Computed values

compound & symmetry & case & method & remark & result \\
\hline
Mg2HgZnTeSe3 & Pmm2 & - & r²SCAN+D3(BJ) & - & ε∞ (isotropic average) 6.263; n∞ (orientational average) 2.503 \\
NaIrSe2 & No. 160 & - & PBEsol & doubtful & ε∞ (isotropic average) 12.90; n∞ (orientational average) 3.591 \\
LaYTl2Te3S & No. 6 & - & PBEsol & doubtful & ε∞ (isotropic average) 9.602; n∞ (orientational average) 3.099 \\
RbGaH4 & No. 216 & (111) biaxial strain, ε = +0.5% & r2SCAN & - & ε∞ (isotropic average) 2.507; n∞ (orientational average) 1.583; ne − no 0.000 \\
NaC2S2 & No. 12 & - & PBEsol & doubtful & ε∞ (isotropic average) 5.029; n∞ (orientational average) 2.243 \\
Co4P4SeS3 & No. 146 & (10-10) biaxial strain, ε = +2.4% & PBEsol & doubtful & ε∞ (isotropic average) 22.08; n∞ (orientational average) 4.699 \\
Ba5Sb2P2 & No. 9 & - & r2SCAN & doubtful & ε∞ (isotropic average) 8.805; n∞ (orientational average) 2.967 \\
LiTlCl2 & No. 63 & - & r2SCAN & - & ε∞ (isotropic average) 3.420; n∞ (orientational average) 1.849 \\